First-principles data

[r²SCAN] Au2ZnSnS4 (space group P-42c): mass density = 6.496 g/cc, ⟨d_NN⟩ = 2.404 Å, cell length a = 5.718 Å, unit cell dimension c = 11.04 Å, mean distance between the gold site and the 4 closest atoms = 2.498 Å
[optB88-vdW] RuP (space group Pnma): electronic density of states near the Fermi level (within about 0.2 eV) = 0.556 states/eV per atom